CH₃CH(CH₂)CH₃ transfer from Al(CH₃CH(CH₂)CH₃)3F* to the Al/Ir-terminated IrAl(110) surface to give Al(CH₃CH(CH₂)CH₃)2F* and CH₃CH(CH₂)CH₃*
functional: optB88-vdW//rev-vdW-DF2
remark: this method puts whole depositions too far uphill; a bond is so stretched that an adsorbate may be little more than its pieces
reaction energy relative to isolated adsorbed species, without coadsorbate interactions: -0.92 eV